Pd2Si (P-62m), interstitial B, under 1 bar each of B2H6 and H2, if no compound forms by RPBE on rescaled r²SCAN geometries (remark: not checked against measurements; beyond the dilute limit, so only a formal value) → log₁₀ ceq (dissolved B atoms per host atom, T = 400 °C) -1.8, log₁₀ ceq (dissolved B atoms per host atom, T = 800 °C) 1.0